Simulation summary

| compound | symmetry | functional | remark | net magnetic moment μ [Bohr magnetons per atom] |
|---|---|---|---|---|
| CdCl2-type nickel diiodide | R-3m, no. 166 | BLYP | it relaxed far from the starting structure | 0.67 |
| monoclinic FeTe2O5Br | P2_1/c, no. 14 | HSE06+D3 | D3 may have made this false | 0.00 |
| Zr3Al | Pm-3m | HSEsol | - | 0.00 |
| cubic pyrochlore Re2Cd2O7 | - | HSE06+D3 | - | 0.36 |